Calculations on IrSrTa in P4/nmm with PET-MAD-S 1.6 (machine-learned potential) yield a volume of 25.6 Å^3/atom. With PBEsol, we obtain for the (010) face of GeSc<sub>3</sub>Te<sub>2</sub> in C2/c (film thickness 12.0 Å) a workfunction of 3.68 eV. Calculations on the (010) face of Al<sub>2</sub>Ga<sub>3</sub>N<sub>2</sub>Sb<sub>3</sub> in Cm (film thickness 7.7 Å) with r²SCAN yield a valence band maximum below the vacuum level of 4.95 eV. Calculations on B<sub>2</sub>Co<sub>2</sub>Nd in I4/mmm with rMS-RPBEl yield a D(E) averaged from about 0.2 eV below to about 0.2 eV above E<sub>F</sub> of 0.434 states/eV per atom, a near-E<sub>F</sub> spin polarization of 6.60 % and a largest single-site spin moment (m<sub>max</sub>) of 2.798 μB. Calculations on NiTi in P31m with r²SCAN yield a net spin moment of 0.20 μB per atom. Calculations on the (010) face of KAsF<sub>6</sub> (potassium hexafluoroarsenate(V)) in C2/m (film thickness 11.5 Å) with r²SCAN+D4 yield an EA of 3.26 eV. Calculations on the neutral V<sub>Pd</sub> defect (4-fold site) in AgAl<sub>4</sub>Pd<sub>3</sub>Y<sub>2</sub> in P-4m2 (30-atom simulation cell, with respect to the elemental phases) with PBEsol (remark: doubtful: it relaxed to a cell whose proportions differ from the given one's by over 8%) yield a formation energy E<sub>f</sub> of 2.34 eV. With LDA, we obtain for the (100) face of Pd<sub>2</sub>PtSn<sub>2</sub> in Cmc2<sub>1</sub> (film thickness 8.6 Å) (remark: doubtful: it includes the strain energy of another functional's geometry) a specific surface energy of 1.55 J/m². Calculations on an isolated sheet of YBr<sub>3</sub> (yttrium tribromide) in R-3 (N = 2 layers) with rVV10 (remark: doubtful: the result may have an error that comes from the set-up or the analysis) yield an effective mass of electrons of 1.09 mₑ. With r²SCAN+SOC, we obtain for the (100) surface of YRuSi in P4/nmm (6.2 Å film) a workfunction of 3.75 eV. Calculations on a (010)-oriented slab of CaO<sub>3</sub> (thickness: approx. 9 Å) with v2-sregTM yield an EA of 2.31 eV. Calculations on Cd<sub>2</sub>S<sub>4</sub>SeZn<sub>3</sub> in I-4m2 with AM05 yield a hole conductivity effective mass (directional harmonic mean) of 0.333 mₑ. Calculations on the (100) face of As<sub>2</sub>Ga<sub>2</sub>InSb in I-4m2 (film thickness 6.3 Å) with HSE06 yield a valence band maximum below the vacuum level of 5.01 eV. Calculations on the neutral O<sub>i</sub> defect in Au<sub>2</sub>Nb<sub>5</sub> in I4/mmm (35-atom cell, Nb-rich growth conditions) with HSE06 (remark: doubtful: it includes the strain energy of another functional's geometry) yield a formation energy E<sub>f</sub> of -3.86 eV. Calculations on the neutral V<sub>Ga</sub> defect in GaI<sub>2</sub> (digallium tetraiodide) in C2/m (periodic cell with 24 atoms) with r²SCAN+D3(BJ) yield a calculated largest energy gap near the Fermi level of 1.382 eV and a calculated electronic gap between occupied and empty levels of 0.000 eV. Calculations on UO<sub>2</sub>F<sub>2</sub> (uranium difluoride dioxide) in R-3m with rVV10 yield a hole conductivity effective mass (directional harmonic mean) of 4.792 mₑ. Calculations on the (001) surface of Hf4VC5 in I4/mmm (11.2 Å film) with HSE06 yield a calculated band gap of 0.00 eV. With vdW-DF3-opt1, we obtain for Cr<sub>2</sub>Mn in P-3m1 a D(E) averaged from about 0.2 eV below to about 0.2 eV above E<sub>F</sub> of 1.404 states/eV per atom and an average electron speed at the Fermi level of 3.175 10⁵ m/s. Calculations on an isolated sheet of AuPS<sub>2</sub> in Pm (1L) with HSEsol yield a calculated min. direct gap of 1.767 eV. With HSE06, we obtain for Mn2SSe2 in R-3m (remark: doubtful: it includes the strain energy of another functional's geometry) a ΔH<sub>f</sub> of -0.71 eV/atom. Calculations on Al<sub>5</sub>Co<sub>4</sub>Ni in P4/mmm with PBEsol yield a unit-cell edge length a of 2.811 angstrom, a c-axis lattice parameter of 14.37 angstrom, a density of 6.279 g cm⁻³, an average nearest-neighbor distance ⟨d<sub>NN</sub>⟩ of 2.449 angstrom and a shortest interatomic distance of 2.443 angstrom. Calculations on Al substituting for Zn in Mg4Au2Zn in R-3m (1 in 7) with r²SCAN+SOC (remark: doubtful: it includes the strain energy of another functional's geometry) yield a substitution energy of 0.22 eV. With PBEsol, we obtain for Si5C in Cm a D(E) averaged from about 0.4 eV below to about 0.4 eV above E<sub>F</sub> of 0.091 states/eV per atom. With HSE06, we obtain for the Ti<sub>Cu</sub> defect in khatyrkite (Al<sub>2</sub>Cu) (with 25% titanium) a D(E) averaged from about 0.4 eV below to about 0.4 eV above E<sub>F</sub> of 0.330 states/eV per atom. With LDA, we obtain for the (110) face of AlTi<sub>2</sub>W in P4/mmm (film thickness 6.8 Å) (remark: doubtful: it includes the strain energy of another functional's geometry) a specific surface energy of 2.50 J/m². With optB86b-vdW, we obtain for the Hf<sub>Pt</sub> defect in Cr3Si-type Nb<sub>3</sub>Pt (substitution level 1/8) a D(E) averaged from about 0.4 eV below to about 0.4 eV above E<sub>F</sub> of 1.043 states/eV per atom. With PBEsol+DMFT, we obtain for CrIrPt2 in P4/mmm a long-time d-shell moment in the paramagnet (maximum over sites) of 2.693 μB and a largest unscreened (instantaneous) d-shell local moment of 3.190 μB. Calculations on the Na<sub>Al</sub> defect in NiAs-type aluminium arsenide in P6<sub>3</sub>/mmc (with 6.25% sodium) with PBEsol+D3(BJ) yield a D(E) averaged from about 0.4 eV below to about 0.4 eV above E<sub>F</sub> of 0.336 states/eV per atom. Calculations on Br<sub>2</sub>CaH<sub>4</sub>O<sub>2</sub> in C2/m with WC yield a volume of 18.6 Å^3/atom. With r²SCAN, we obtain for the (001) face of Rh<sub>4</sub>Ru in I4/m (film thickness 5.7 Å) a specific surface energy of 2.76 J/m². With rVV10, we obtain for S<sub>4</sub>Se<sub>4</sub>TiZr<sub>3</sub> in Cm a ΔH<sub>f</sub> of -1.43 eV/atom. With SCAN, we obtain for a neutral Nb-on-Al antisite (next to 6 Al and 8 Ru) in Nb2Ru7Al5 in P2/m (28-atom cell, from the pure elements) (remark: doubtful: it includes the strain energy of another functional's geometry) a formation energy E<sub>f</sub> of 0.33 eV.